We ran MACE-MPA-0 (machine-learned potential) on manganese-site iron in MnNi7 in Fm-3m (1 in every 4 substituted) and found that its substitution energy is 0.10 eV.
When neutral gallium on the iridium site in Ga5HfIr in P4/mmm (vs. pure elements, 28 atoms/cell) is calculated with r2SCAN-L (remark: doubtful: it includes the strain energy of another functional's geometry), the formation energy is 2.85 eV.
When tantalum-site scandium in AsFeTa in Pnma (1 in every 8 substituted) is calculated with DFT (r2SCAN), the substitution energy is -1.45 eV.
When a (010)-oriented BaSi surface in Pnma (10.2 Å thick layer) is calculated with DFT (PBEsol), the density of states within about 0.2 eV of the Fermi level is 0.880 states/eV per atom.
We ran DFT (r2SCAN) on F4MnZn in Pnc2 (remark: not the ground state) and found that its largest spin moment on one atom is 4.398 μB.
We ran PET-OMat-S (machine-learned potential) on neutral strontium on the indium site in InSr6Zn in C2/m (vs. pure elements, 32 atoms/cell) and found that its formation energy is 1.82 eV.
We ran DFT (PBEsol) on AlO in I4/mmm and found that its volume is 12.8 Å³ per atom.
We ran hybrid DFT (HSE06) on CaCs4F5 in I4/m (remark: doubtful: it includes the strain energy of another functional's geometry) and found that its formation energy is -2.82 eV per atom.
We ran DFT (r2SCAN) on neutral tantalum on the aluminum site (site 1 of 2) in Al2NbO8Ta in C2 (24 atoms/cell) and found that its mean outward shift of the defect site's first shell of neighbours is 0.094 Å and its largest shift of a host atom is 0.177 Å.
When a (100)-oriented F3Li2Rb surface in I4/mmm (5.8 Å thick layer) is calculated with DFT (PBEsol), the surface energy is 0.42 J/m².
When iridium-site ruthenium in GeIrNi2 in P4/mmm (1 in every 8 substituted) is calculated with MS0, the density of states within about 0.4 eV of the Fermi level is 0.733 states/eV per atom.
When the (100) surface of Ba2Sr2P2O in I4/mmm (4.8 Å film) is calculated with DFT (r2SCAN), the electron affinity is 1.35 eV.
When a neutral Ge-on-B antisite in Ba2Ir2BGe2 in C2/m (28-atom cell, from the pure elements) is calculated with DFT (r2SCAN), the formation energy is 0.81 eV.
When a (0001)-oriented Ag4In surface in R-3m (11.7 Å thick layer) is calculated with HSE12s, the computed band gap is 0.00 eV.
When a (11-20)-oriented Al4Co2Ni surface in R3m (4.1 Å thick layer) is calculated with AM05 (remark: doubtful: it includes the strain energy of another functional's geometry), the surface energy is 2.11 J/m².
We ran OFR2 on CCuNb2 MAX phase and found that its density of states within about 0.4 eV of the Fermi level is 0.664 states/eV per atom.
When a (110)-oriented Sc3Te4 surface in C2/m (11.6 Å thick layer) is calculated with DFT (PBEsol), the work function is 4.28 eV.
When a (110)-oriented AgCuInMg surface in F-43m (9.2 Å thick layer) is calculated with DFT (r2SCAN) (remark: doubtful: the cells may differ in a second way, such as a distortion that only some of them made, so their differences needn't come from the stated change), the work function is 4.20 eV.
We ran r2SCAN+rVV10 on an isolated sheet of GeMnSe4 in P2/m (1-layer) and found that its magnetic moment is 0.46 μB per atom.
We ran DFT (r2SCAN) on neutral titanium on the vanadium site (site 1 of 2) in Sb2TiV5 in P-4m2 (32 atoms/cell) and found that its density of states within about 0.4 eV of the Fermi level is 1.015 states/eV per atom.
When HfZr3N2 in Amm2 is calculated with DFT-LDA, the density of states within about 0.2 eV of the Fermi level is 0.504 states/eV per atom.
When CsCl-type AlRu is calculated with DFT (PBEsol), the density of states within about 0.4 eV of the Fermi level is 0.762 states/eV per atom.
When aluminum-site lead (site 5 of 5) in Ag3Al5 in P4mm (1 in every 20 substituted) is calculated with DFT (PBEsol), the density of states within about 0.4 eV of the Fermi level is 0.335 states/eV per atom.
We ran r2SCAN+rVV10 on Al8Co4Sc in I4/mmm and found that its density of states within about 0.4 eV of the Fermi level is 0.643 states/eV per atom.
When Ba3Pt4SrTe4 in C2/m is calculated with DFT (r2SCAN), the density is 8.673 g/cm³, the mean distance to the nearest neighbour is 2.951 Å, the lattice constant a is 19.98 Å, the lattice constant b is 4.656 Å, the lattice constant c is 8.053 Å and the β of the conventional cell is 113.8 °.
When AuGaTiZn in P-1 is calculated with vdW-DF-cx, the density of states within about 0.4 eV of the Fermi level is 0.607 states/eV per atom.
When CdHg4S2Se3 in P1 is calculated with DFT (r2SCAN), the formation energy is -0.32 eV per atom.
We ran hybrid DFT (HSE06) on In7P3As3Sb in Imm2 and found that its computed widest gap near the Fermi level is 0.475 eV and its computed gap between filled and empty levels is 0.475 eV.
When a (010)-oriented BiInSn3 surface in P2_1/m (6.0 Å thick layer) is calculated with DFT (r2SCAN), the density of states within about 0.2 eV of the Fermi level is 0.400 states/eV per atom.
We ran hybrid DFT (HSE06) on a (001)-oriented CoHfSi2 surface in Cmcm (13.6 Å thick layer) and found that its computed band gap is 0.00 eV.
When Ca6SSe3Te2 in C2/m is calculated with DFT (r2SCAN), the formation energy is -2.17 eV per atom.
We ran hybrid DFT (HSE06) on sulfur-site oxygen in rock salt SSc (1 in every 16 substituted) and found that its density of states within about 0.4 eV of the Fermi level is 0.446 states/eV per atom.